Calculated properties

formula & system & theory & remark & result \\
\hline
amorphous ternary oxide containing indium and gallium in a mole ratio of 1 to 1 & O atom (bonded to 2 In and 2 Ga; to 1 In and 2 Ga without the defect; 2.96 Å from the defect) at an O vacancy (charge 0; the missing O was bonded to 3 In; nearest metals In at 1.7 Å, In at 1.9 Å, In at 2.6 Å, Ga at 3.4 Å and Ga at 3.5 Å) & r²SCAN & not checked against measurements; a learned potential made the glass; with the core hole its sign may differ & initial-state O 1s core-level shift (CLS) from the mean O binding energy in the defect-free film 0.30 eV; initial-state oxygen 1s core-electron binding energy minus that of the same atom without the defect 0.29 eV \\
the product complex of the gas-phase silylation Pt(CH2CHCH2)2 + SiH4 → Pt(CH2CHCH2)(SiH3) + CH3CHCH2 & singlet & ωB97X-D3(BJ) & - & r_Pt–C (bond cleaved in the reaction) 2.13 Å; Pt-C MBO (bond broken on reaction) 1.20; r_H–Si (bond cleaved in the reaction) 2.91 Å; H-Si MBO (bond broken on reaction) 0.00; Pt–Si separation for the bond created by the reaction 2.35 Å; bond order (Mayer) of the Pt–Si bond formed on going from reactants to products 0.89 \\
gaseous CH2SiMe3 & name: trimethylsilylmethyl radical & CCSD(T)//ωB97X-D3(BJ) & - & adiabatic electron affinity (EA_a) 0.91 eV \\
adsorbed OH on the Al/Ni-terminated (110) surface of NiAl & cell cross-section 0.94 nm^2 & RPBE//rev-vdW-DF2 & not checked against measurements & mean energy of formation per adsorbate from H₂O(g) and H₂(g) at 1.1 per nm² -0.25 eV \\
gas-phase bond fission of VBr₂ yielding VBr + Br & - & r²SCAN-D4//ωB97X-D3(BJ) & not checked against measurements & bond strength (BDE, 0 K) 4.12 eV \\
hawleyite (cadmium monosulfide) & Ti substituting for Cd & HSE06 & less sure for a partly filled d or f shell; this method missed its lab check & transition level ε(2+/+) measured from the VBM 0.84 eV; transition level ε(2+/+) measured down from the CBM 1.27 eV; transition level ε(+/0) measured from the VBM 1.90 eV; transition level ε(+/0) measured down from the CBM 0.21 eV \\
4H-carborundum & W substituting for C, 4H, neutral W_C(h), relaxed off-center, W_i–V_C-like, isotropic average & HSE06 (partly with r²SCAN force constants) + T-matrix and Boltzmann transport & the same calculation in r2SCAN missed its lab check; from a small supercell, whose images affect the defect strongly & concentration of defects at which the phonon thermal conductivity at 300 K falls by 10% 6e+17 cm^-3; concentration of defects at which the phonon thermal conductivity at 300 K falls by 50% 1.5e+19 cm^-3 \\
flake-C10 adsorbed on Ir(211) & flake-C10: two fused rings of six bare carbon atoms & r²SCAN+rVV10//rev-vdW-DF2 & the same calculation in rev-vdW-DF2 missed its lab check & formation energy with CH₄(g) and H₂(g) as reference states 17.20 eV \\
gas-phase reaction CH3NNH → CH3 + NHN & - & r²SCAN+rVV10//PBE0-D3(BJ) & - & reaction enthalpy at 298 K 190.4 kJ mol⁻¹ \\
adsorbed cyclo[CCHCHCHCHCH] on the Si-terminated tetragonal WSi₂(112) surface & - & optB88-vdW//rev-vdW-DF2 & the same calculation in rev-vdW-DF2 missed its lab check & formation energy with CH₄(g) and H₂(g) as reference states 5.49 eV \\
polar o-phase ZrO₂ (Pca2_1) doped with Al on 6.25% of cation sites, with 1.56% of the O sites vacant for charge compensation and a further 3.12% vacant uncompensated & fully relaxed (zero stress), one Zr₃₀Al₂O₆₁ SQS realization, single ferroelectric domain, Voigt axes 1 ∥ long lattice vector and 3 ∥ P counted from fluorite & LDA & not checked against measurements & elastic stiffness constant C11 356 GPa; elastic stiffness constant C22 376 GPa; elastic stiffness constant C33 362 GPa; elastic stiffness constant C23 134 GPa; elastic stiffness constant C13 125 GPa; elastic stiffness constant C12 156 GPa \\
borophosphosilicate glass with three B and two P to 14 Si (modelled as Si28B6P4O75) & one CH4 molecule & r²SCAN+rVV10 & not checked against measurements; the glass is a bond-switching model & E_sol (most stable site, vs. free gas, < 0 if bound, median of 5 cells) -0.29 eV; median solution energy over 5 cells with zero-point correction (most favourable site in each, relative to the free gas, negative if bound) -0.24 eV \\
asymmetric Σ9 (11 11 -1)/(-1-11) grain boundary with tilt axis [1-10] in face-centered cubic rhodium & - & RPBE & the same calculation in r2SCAN missed its lab check & grain boundary energy 1.180 J m-2 \\
gas-phase reaction InH2(SMe) → InH2 + SMe & - & a collision-limit estimate on ωB97M-V//PBE0-D3(BJ) & not checked against measurements & upper-bound log10 k(p→∞) at 200 °C, with k in s⁻¹ -16.0; upper-bound log10 k(p→∞) at 300 °C, with k in s⁻¹ -10.2; upper-bound log10 k(p→∞) at 400 °C, with k in s⁻¹ -6.1 \\
aqueous conversion of [Ni(C2H5O7P2)(H2O)4]⁻ (octahedral, triplet, ligand bound by 2 phosphoryl O, protonated at alcohol O and phosphoryl O) to [Ni(C2H5O7P2)(H2O)3]⁻ (octahedral, triplet, ligand bound by 3 phosphoryl O, protonated at alcohol O and phosphoryl O) & balanced by liquid water; ligand, in any protonation state: 1-hydroxyethane-1,1-diphosphonate & LC-ωPBE-D3(BJ)/SMD//B3LYP-D4 with no outer waters & not checked against measurements & standard-state Gibbs free energy change (25 °C) 0.7 kJ mol⁻¹ \\
wurtzite gallium mononitride & Mn substituting for Ga, charge state -1, 5 unpaired electrons, free-carrier scattering neglected, defect concentration 1 × 10²⁰ cm⁻³ & HSE06 (partly with r²SCAN force constants) + T-matrix and Boltzmann transport & the same calculation in r2SCAN missed its lab check on dopants that give free carriers; the defect's scattering is probably a little low; leaves out scattering by the defect's spin or reorientation & average rate of phonon scattering by defects at 1 THz from bond-stiffness changes alone 0.036 ns⁻¹; average rate of phonon scattering by defects at 1.5 THz from bond-stiffness changes alone 0.18 ns⁻¹; average rate of phonon scattering by defects at 2 THz from bond-stiffness changes alone 0.60 ns⁻¹; average rate of phonon scattering by defects at 3 THz from bond-stiffness changes alone 4.5 ns⁻¹; average rate of phonon scattering by defects at 4 THz from bond-stiffness changes alone 45 ns⁻¹; average rate of phonon scattering by defects at 6 THz from bond-stiffness changes alone 33 ns⁻¹ \\